Computed values

Within ωB97M-V//ωB97X-D3(BJ), gaseous TaEt (name: ethyltantalum) is found to have a Ta 5d contribution to the orbital occupied by the extra electron at the optimized anion geometry of 94 %, a contribution from outside the free atoms' occupied shells to the extra electron's orbital in the optimised anion of 4 % and a root-mean-square radius of the excess electron's orbital at the optimized anion geometry of 1.6 Å.
Within r2SCAN meta-GGA, STHs (O-O peroxide defect, q = +2) in a-In-Ga-O (In/Ga = 1/5) (charge +2, as a peroxide ion, with O bonded to Ga at 1.87 Å, Ga at 2.09 Å, and O bonded to Ga at 2.02 Å, Ga at 2.07 Å) (remark: a learned potential made the glass) is found to have an O–O bond length of 1.470 Å, a highest harmonic vibrational frequency of the defect atoms (host fixed) of 907 1/cm and an average net Bader charge on that O of -0.71 e.
Within r²SCAN+SOC + Boltzmann transport with a constant relaxation time, skutterudite BaRu4Sb12 (r2SCAN-relaxed structure) (remark: the same calculation in r2SCAN missed its lab check on Hall coefficients for a constant mean free path; the mean Hall coefficient's sign depends on the scattering that is assumed) is found to have an ordinary RH at 295 K (low-field limit, negative if electron-like) of -9.65 ×10⁻¹⁰ m³/C.
An In atom (bonded to 5 O; 3.19 Å from the defect) at an O vacancy (charge +2; the missing O was bonded to 2 In and 1 Ga; nearest metals In at 2.1 Å, In at 2.2 Å, Ga at 2.2 Å, In at 3.2 Å and In at 3.9 Å) in amorphous oxide with a metal composition of In:Ga:Zn = 4:1:1 was studied in r2SCAN meta-GGA (remark: not checked against measurements; a learned potential made the glass; without the cell's charged background, about 0.2 eV higher per unit of positive charge; with the core hole its sign may differ), where its In 1s binding energy shift without final-state effects, relative to the In average in the defect-free film equals 0.08 eV and its initial-state In 1s core-level shift (CLS) from the same atom's binding energy in the pristine structure equals 0.23 eV.
wurtzite AlN with Lu on 33.3% of the cation sites ((0001) film at -1% biaxial strain, one quasi-random Al32Lu16N48 cell) was studied in DFT (PBEsol) (remark: the same calculation in HSE06 missed its lab check), where its calculated E_gap (counting any defect levels) equals 3.07 eV.
gaseous WOCl2 (name: dichlorooxotungsten) was studied in B2GP-PLYP-D3(BJ)//ωB97X-D3(BJ) (remark: not checked against measurements; a ground state's spin is unsure), where its vertical ionization potential equals 8.82 eV, its adiabatic ionization energy equals 8.56 eV, its vertical electron affinity EA_v equals 1.92 eV and its adiabatic electron affinity Eea equals 1.98 eV.
Within r²SCAN+rVV10 with HSE06 band edges, La_W in 2H-WSe2 (at the chemical-potential limit giving the lowest formation energy, Δμ(La) = -5.51 eV, Δμ(W) = -1.24 eV (elemental references)) (remark: not converged with the cell's size; not checked against measurements) is found to have an E_f(q = 0, EF = E_VBM) of 5.22 eV and an E_f(q = -2, EF = E_VBM) of 6.55 eV.
the gas-phase reaction Ba(NMe2)2 → BaH(NMe2) + MeN=CH2 was studied in ωB97M-V//PBE0-D3(BJ) (remark: not checked against measurements), where its ΔH(298 K) of reaction equals 166.3 kJ/mol, its free energy change ΔG for the reaction at 298 K, 1 bar equals 116 kJ/mol, its free energy change ΔG for the reaction at 500 K, 1 bar equals 78 kJ/mol and its free energy change ΔG for the reaction at 700 K, 1 bar equals 41 kJ/mol.
Within r²SCAN+rVV10, the reaction Ga(CH3)3(g) → Ga(CH3)2* + CH3* (dissociative adsorption; Ga(CH3)2 goes to the Ge atom and CH3 to the Si atom) at neighbouring atoms of two dimers in one row (bare Si and bare Ge) on hydrogen-passivated (2×1) reconstruction of the silicon (001) surface, outside the reaction site (2.36 nm² slab cell) is found to have a ZPE contribution to the adsorption energy of the precursor state before reaction of -0.01 eV and a change in zero-point energy from the separated reactants to the product of 0.05 eV.
An O atom (bonded to 2 In and 1 Ga; 2.69 Å from the defect) at interstitial H (charge -1; as a hydroxyl; nearest metals Zn at 2.5 Å, Ga at 2.5 Å, In at 2.7 Å, Ga at 2.8 Å and Ga at 2.8 Å) in amorphous oxide with a metal composition of In:Ga:Zn = 2:2:1 was studied in r2SCAN meta-GGA (remark: such values missed their lab check; a learned potential made the glass; metals trap two of the electrons, and in HSE06 such forms are almost never as stable as charge +1), where its ¹⁷O quadrupole coupling C_Q (eQV_zz/h) equals 5.66 MHz and its asymmetry ηQ of the quadrupole coupling tensor equals 0.21.
Within r2SCAN meta-GGA, an O atom (bonded to 1 Ga and 2 Zn; to 2 Ga and 2 Zn without the defect; 3.41 Å from the defect) at an O vacancy holding two H (charge +2; as one H on metal and a hydroxyl; the missing O was bonded to 1 In, 1 Ga and 2 Zn; nearest metals Ga at 1.8 Å, In at 2.1 Å, Zn at 2.4 Å, Zn at 2.5 Å and In at 3.5 Å) in amorphous InGaZnO4 (cooled at 270 K/ps) (remark: not checked against measurements; a learned potential made the glass; without the cell's charged background, about 0.2 eV higher per unit of positive charge; with the core hole its sign may differ) is found to have an O 1s binding energy shift without final-state effects, relative to the O average in the defect-free film of 0.24 eV and an initial-state O 1s core-level shift (CLS) from the same atom's binding energy in the pristine structure of -0.20 eV.
the CH3CH(CH3)O adlayer on the Si-terminated C49-TiSi2(021) surface (a < c < b) (simulation cell of 1.36 nm² in the surface plane) was studied in rev-vdW-DF2, where its eΦ at an adsorbate coverage of 5.2 per nm² equals 3.61 eV, its mean Bader partial charge summed over each adsorbate, at 5.2 adsorbates per square nanometer equals -0.83 e, its eΦ at an adsorbate coverage of 5.9 per nm² equals 3.40 eV and its mean Bader partial charge summed over each adsorbate, at 5.9 adsorbates per square nanometer equals -0.82 e.
Within r²SCAN ΔSCF on r²SCAN+rVV10 geometries, a C atom (in C2H6In; bonded to 3 H and In; one of 2 alike) of reacted InMe3 (split into C2H6In (on O) and CH3 (on Al)) on OH-terminated amorphous Al2O3 (7.2 OH nm⁻²) (surface coverage 0.90 nm⁻²) (remark: not checked against measurements; one small patch, and a learned potential made the glass; the surface is metastable, as it has a lower form; other products may be lower) is found to have a shift in carbon 1s binding energy from that of carbon bonded to 3 H and In in trimethylindium vapour of -0.84 eV, an initial-state part of the C 1s shift (relative to C bonded to 3 H and In in gaseous InMe3) of 0.03 eV and a final-state (screening) part of the C 1s shift (relative to C bonded to 3 H and In in gaseous InMe3) of -0.87 eV.
Aluminum atoms randomly occupying iridium lattice sites in Ir (space group Fm-3m, no. 225) (5.8 defects per 100 lattice sites, static lattice, directionally averaged) was studied in PBEsol + Kubo-Greenwood (remark: not checked against measurements; spin-orbit coupling, which is left out, would probably raise it), where its residual electrical resistivity equals 23.5 uOhm cm and its residual electrical resistivity normalized by defect concentration equals 4.1 μΩ cm per % of sites.
Within ωB97M-V//ωB97X-D3(BJ), the polar dissociation of an isolated CuHF molecule to CuF⁺ and H⁻ by electron impact (remark: not checked against measurements) is found to have a 0 K thermochemical threshold energy of 11.49 eV.
The reaction H(g) + Cl* → HCl(g) (abstraction by a radical) at a surface Si atom on Si(001)-(2×1):Cl with a single C atom directly beneath the reaction site (2.36 nm² slab cell) was studied in RPBE//r²SCAN+rVV10 (remark: not checked against measurements), where its E_ads before reaction (negative = bound) equals 0.07 eV, its reaction energy with both reactants and products at infinite separation equals -0.82 eV, its energy of the adsorbed products relative to the separated reactants, before desorption equals -0.74 eV and its energy of desorption of the gaseous product equals -0.08 eV.
Within PBE0-D3(BJ) on r²SCAN+rVV10 geometries, the reaction Si-C + NH3 → Si-NH2 + H-C of one molecule with one Si-C bond in amorphous Si40O40N18C10H14 cell representing SiOCN with 11 at.% H (attack on one representative Si center with 2 O, 1 N and 1 C neighbors, breaking its 1.86 Å bond to C with 2 H and 2 Si neighbors at 109°, 110° and 112° to that bond) (remark: the glass is a bond-switching model) is found to have a calculated Eg (Γ point, unreacted cell without the molecule) of 6.46 eV, a calculated cell bandgap at the Γ point with the molecule adjacent, prior to reaction of 6.51 eV, a calculated supercell bandgap at the Γ point in the transition state of 5.46 eV and a calculated cell bandgap at the Γ point after the reaction of 6.39 eV.
the reaction (Cp)* → CHCHCHCHCH* on Si-terminated hexagonal MoSi2(10-11) was studied in optB88-vdW//rev-vdW-DF2 (remark: the same calculation in rev-vdW-DF2 missed its lab check), where its ETS − EIS, with the adsorbed reactant as initial state equals 1.05 eV.
Within rev-vdW-DF2, NH3(ad) → NH2(ad) + H(ad) on Cp/Rh(111) (Cp precoverage 1.3 × 10¹⁴ cm⁻²) (simulation cell of 1.57 nm² in the surface plane) (remark: not checked against measurements) is found to have an energy of reaction with all species adsorbed separately of 0.05 eV.
Within r²SCAN+rVV10, an inhibitor layer of pyrrole (bound by pyrrole → C4H4N* + H*, opening a bond of the surface) on amorphous Si3N4 with 4.3 NH2 and 4.3 NH per nm² (1.16 nm² cell) (remark: this method missed its lab check on layers' densities and losses; one patch of a glass that a learned potential made; sensitive to the site; the slab has a lower form; this layer may not form) is found to have a reaction energy per additional molecule on increasing the coverage from 0 to 0.9 nm⁻² of -2.04 eV.
the reaction between H3PO4 and SiH(OH)2(OSiH3) in aqueous solution giving P(O)(OH)2(OSiH(OH)2) and SiH3(OH) (1 molar in pure water, molecules treated as undissociated, explicit solvent omitted) was studied in ωB97M-V/C-PCM//B3LYP-D4 (remark: checked against only a few measurements), where its ΔrG(25 °C) equals 10.7 kJ/mol.
Within LAK + Boltzmann transport with a constant mean free path, PdBi (space group P63/mmc, no. 194) (r2SCAN-relaxed structure) (remark: the same calculation in r2SCAN missed its lab check) is found to have a 295 K ordinary Hall coeff. (low field, B along a, − for electrons, + for holes) of -1.14 ×10⁻¹⁰ m³/C, an ordinary Hall coefficient R0 in the low-field limit (T = 295 K, H ∥ c, negative for electrons) of -1.85 ×10⁻¹⁰ m³/C and an orientationally averaged weak-field ordinary Hall coefficient at 295 K of -1.37 ×10⁻¹⁰ m³/C.
Bis(ethylbenzene)molybdenum adsorbed on a full inhibitor layer of butanal (bound by butanal → C4H7O* + ½ H2; 5.9 per nm²), less one molecule per cell, on clean Mo(110) (lateral cell area: 1.54 nm²) was studied in r²SCAN+rVV10 (remark: not checked against measurements), where its molecular ΔE_ads (negative for binding) equals -0.68 eV.
Mg-doped monoclinic Hf0.5Zr0.5O2 (P21/c) with 3.12% of cation sites doped, charge-compensating O vacancies on 1.56% of O sites and uncompensated O vacancies on a further 3.12% (fully relaxed Zr16Hf15MgO61 supercell, one special quasi-random structure) was studied in DFT (PBEsol) (remark: not checked against measurements), where its shortest pseudocubic lattice parameter equals 5.106 Å, its intermediate pseudocubic lattice parameter equals 5.179 Å and its length of the longest pseudocubic cell edge equals 5.276 Å.
An O atom (bonded to 3 In and 1 Zn; 2.41 Å from the defect) at an O vacancy holding two H (charge +2; as one H on metal and a hydroxyl; the missing O was bonded to 1 In and 3 Zn; nearest metals Zn at 2.0 Å, Zn at 2.3 Å, Zn at 2.4 Å, In at 2.4 Å and Zn at 3.2 Å) in non-crystalline In-Zn oxide of metal composition In:Zn = 1:3 was studied in HSE06 on r²SCAN geometries (remark: such values missed their lab check; a learned potential made the glass), where its ¹⁷O quadrupole coupling C_Q (eQV_zz/h) equals 1.93 MHz.
Ge–Ge bond cleavage in the SiGe cluster model GeH(GeH3)(SiH3)-GeH3 by HF2⁻ in aqueous solution (direct reaction in 1 M etchant without forming an adduct, 3 extra explicit solvent waters) was studied in ωB97M-V/SMD//B3LYP-D4 (remark: this method missed its lab check; ωB97M-V's barriers for Ge and SiGe are far above those from measured etch rates), where its contribution of the gas-phase electronic energy to Δ‡G at T = 25 °C equals 63.2 kJ/mol, its continuum solvation component of the Gibbs free energy barrier at 25 °C equals 43.6 kJ/mol, its zero-point vibrational energy (ZPVE) contribution to the Gibbs energy of activation at 25 °C equals -6.5 kJ/mol, its thermal enthalpy term in the activation free energy at 25 °C equals 5.8 kJ/mol and its entropic barrier −TΔS‡ at 25 °C equals 42.5 kJ/mol.
a single fluorine atom adsorbed on a suspended SnO monolayer was studied in HSE06 hybrid DFT (remark: not checked against measurements), where its E_f(q = 0), F2 gas reference equals -2.08 eV.
Tetrakis(dimethylamido)hafnium adsorbed on a full inhibitor layer of butylphosphonic acid (bound by BuPO3H2 + OH* → PC4H10O3* + H2O; 0.7 per nm²) on methylated amorphous SiO2 (a model of SiOCH), with 2.8 Si-CH3 and 1.4 OH per nm² (1.45 nm² cell) was studied in ωB97M-V//r²SCAN+rVV10 (remark: not checked against measurements; one patch of a glass that a learned potential made; the slab may have a lower form), where its molecular ΔE_ads (negative for binding) equals -0.88 eV.
RuF2(ads) on RuAl(100) with Al termination was studied in optB88-vdW//rev-vdW-DF2 (remark: the same calculation in rev-vdW-DF2 missed its lab check), where its E_form (ref. Ru(s), HF(g), H2(g)) equals -1.73 eV.
Within ωB97X-D3(BJ), the gas-phase reaction MoCl5 + Si(OH)(OSiH3)3 → Mo(OSi(OSiH3)3)Cl4 + HCl (second reactant: a molecular model of a lone silanol; surface modeled: silica) is found to have an entropy of activation at 298 K with respect to the free reactants (doublet channel, 1 bar standard state) of -220.6 J/(mol K) and a ΔZPVE from the separated reactants to the doublet TS of -7.8 kJ/mol.
the gas-phase dissociative ionization e⁻ + CrOF4 → CrOF3⁺ + F + 2 e⁻ was studied in B2GP-PLYP-D3(BJ)//ωB97X-D3(BJ) (remark: not checked against measurements), where its 0 K thermochemical threshold energy equals 12.72 eV.
Zr on Ga's site at the extrinsic stacking fault on (111) in GaAs (space group F-43m) (charge +1, relative to its site in the bulk on the polar fault's lower-energy side) was studied in HSE06 on r²SCAN geometries (VASP) (remark: not checked against measurements; uncertain by about 0.005 eV from the potential step across the fault), where its segregation energy E_seg (negative if favorable) in locally cubic stacking, 1.2 Å from the fault center on the anion-face side equals -0.090 eV and its relative energy of the site with local hexagonal stacking 2.0 Å from the fault midplane on the cation-face side equals -0.082 eV.